Simulation summary

compound; space group; method; remark; result
AgCuIn2Se4; I-42m; r²SCAN + SOC; The undoped crystal's own electrons and holes change the coefficient by 10 μV/K or more up to 10¹⁹ per cm³ at 300 K, up to 10²⁰ at 600 K and up to 10²⁰ at 900 K, and the second set's often at heavier doping and lower temperature too. Those values, of which some even have their sign reversed, hang on the gap, and on giving electrons and holes the same relaxation time. r2SCAN usually makes a gap too narrow. HSE06 gives these bands a gap of 0.59 eV; "undoped electrical conductivity over relaxation time at 300 K 0.46 ×10¹⁸ per Ω m s; undoped electrical conductivity over relaxation time at 600 K 1.4 ×10¹⁸ per Ω m s; undoped electrical conductivity over relaxation time at 900 K 2.9 ×10¹⁸ per Ω m s"
Bi2Te3; Fmm2; HSE06 + SOC; -; "undoped electrical conductivity over relaxation time at 300 K 0.10 ×10¹⁸ per Ω m s; undoped electrical conductivity over relaxation time at 600 K 1.4 ×10¹⁸ per Ω m s; undoped electrical conductivity over relaxation time at 900 K 4.0 ×10¹⁸ per Ω m s"
Cu2CdIn2Se5; Cm; r²SCAN + SOC; The undoped crystal's own electrons and holes change the coefficient by 10 μV/K or more up to 10¹⁹ per cm³ at 300 K, up to 10²⁰ at 600 K and up to 10²⁰ at 900 K, and the second set's often at heavier doping and lower temperature too. Those values, of which some even have their sign reversed, hang on the gap, and on giving electrons and holes the same relaxation time. r2SCAN can close a real gap. HSE06 gives these bands a gap of 0.58 eV; "σ/τ in the direction of maximum conductivity at zero doping and T = 300 K 1.2 ×10¹⁸ per Ω m s; σ/τ in the direction of maximum conductivity at zero doping and T = 600 K 2.4 ×10¹⁸ per Ω m s; σ/τ in the direction of maximum conductivity at zero doping and T = 900 K 3.9 ×10¹⁸ per Ω m s; undoped conductivity-to-relaxation-time ratio in the second most conductive principal direction at 300 K 0.87 ×10¹⁸ per Ω m s; undoped conductivity-to-relaxation-time ratio in the second most conductive principal direction at 600 K 2.1 ×10¹⁸ per Ω m s; undoped conductivity-to-relaxation-time ratio in the second most conductive principal direction at 900 K 3.6 ×10¹⁸ per Ω m s"
CaBi2O5; Cmcm; HSE06 + SOC; -; "ratio of c-axis electrical conductivity to relaxation time at 300 K without doping 110 ×10¹⁸ per Ω m s; ratio of c-axis electrical conductivity to relaxation time at 600 K without doping 110 ×10¹⁸ per Ω m s; ratio of c-axis electrical conductivity to relaxation time at 900 K without doping 100 ×10¹⁸ per Ω m s"
ordered W0.5Mo0.5Se2; P-6m2; r²SCAN + SOC; The undoped crystal's own electrons and holes change the coefficient by 10 μV/K or more up to 10¹⁸ per cm³ at 900 K, and the second set's often at heavier doping and lower temperature too. Those values hang on the gap, and on giving electrons and holes the same relaxation time. r2SCAN usually makes a gap too narrow. HSE06 gives these bands a gap of 1.30 eV; "intrinsic a-axis conductivity normalised by the relaxation time τ at 600 K 0.00076 ×10¹⁸ per Ω m s; intrinsic a-axis conductivity normalised by the relaxation time τ at 900 K 0.036 ×10¹⁸ per Ω m s; ratio of c-axis electrical conductivity to relaxation time at 600 K without doping 0.00045 ×10¹⁸ per Ω m s; ratio of c-axis electrical conductivity to relaxation time at 900 K without doping 0.018 ×10¹⁸ per Ω m s"
YCuHfS4; Imma; r²SCAN + SOC; The undoped crystal's own electrons and holes change the coefficient by 10 μV/K or more up to 10¹⁹ per cm³ at 600 K and up to 10²⁰ at 900 K, and the second set's often at heavier doping and lower temperature too. Those values, of which some even have their sign reversed, hang on the gap, and on giving electrons and holes the same relaxation time. r2SCAN usually makes a gap too narrow. HSE06 gives these bands a gap of 0.99 eV; "ratio of c-axis electrical conductivity to relaxation time at 300 K without doping 0.0053 ×10¹⁸ per Ω m s; ratio of c-axis electrical conductivity to relaxation time at 600 K without doping 0.20 ×10¹⁸ per Ω m s; ratio of c-axis electrical conductivity to relaxation time at 900 K without doping 0.85 ×10¹⁸ per Ω m s"
Pb2Se5; P1; HSE06 + SOC; -; "σ/τ in the direction of maximum conductivity at zero doping and T = 300 K 4e-05 ×10¹⁸ per Ω m s; σ/τ in the direction of maximum conductivity at zero doping and T = 600 K 0.048 ×10¹⁸ per Ω m s; σ/τ in the direction of maximum conductivity at zero doping and T = 900 K 0.71 ×10¹⁸ per Ω m s; undoped conductivity-to-relaxation-time ratio in the second most conductive principal direction at 300 K 1.3e-05 ×10¹⁸ per Ω m s; undoped conductivity-to-relaxation-time ratio in the second most conductive principal direction at 600 K 0.012 ×10¹⁸ per Ω m s; undoped conductivity-to-relaxation-time ratio in the second most conductive principal direction at 900 K 0.17 ×10¹⁸ per Ω m s"
K2SnAs2S6; P-3; r²SCAN + SOC; -; "intrinsic a-axis conductivity normalised by the relaxation time τ at 900 K 0.0022 ×10¹⁸ per Ω m s; ratio of c-axis electrical conductivity to relaxation time at 900 K without doping 0.00055 ×10¹⁸ per Ω m s"